## rhombohedral Co2InSnO6 (space group R3)
r2SCAN+U results
electric field gradient V_zz at In: 5.56 ×10²¹ V/m²
EFG asymmetry (In): 0.00
magnitude of the In quadrupole coupling constant: 104 MHz
highest nuclear quadrupole resonance frequency of indium: 17.3 MHz
electric field gradient V_zz at Sn: 4.98 ×10²¹ V/m²
EFG asymmetry (Sn): 0.00